Simulation summary

When the reaction Ru(tmm)(CO)3(g) + 11/2 O2(g) → Ru(s) + 4 CO2(g) + 3 CO(g) + 3 H2O(g) (tmm: trimethylenemethane) is calculated with rev-vdW-DF2 (remark: this method missed its lab check, putting depositions too far uphill), the electronic reaction energy is -20.76 eV, the reaction free energy with each gas at 1 bar (200 °C) is -23.05 eV, the reaction free energy with each gas at 1 bar (300 °C) is -23.53 eV and the reaction free energy with each gas at 1 bar (400 °C) is -24.00 eV. When the reaction Mo(acac)3(g) + 9 H2O(g) → Mo(s) + 15 CO(g) + 39/2 H2(g) (acac: acetylacetonate) is calculated with rev-vdW-DF2 (remark: this method missed its lab check, putting depositions too far uphill), the electronic reaction energy is 25.73 eV, the reaction free energy with each gas at 1 bar (200 °C) is 5.21 eV, the reaction free energy with each gas at 1 bar (300 °C) is 1.89 eV and the reaction free energy with each gas at 1 bar (400 °C) is -1.46 eV.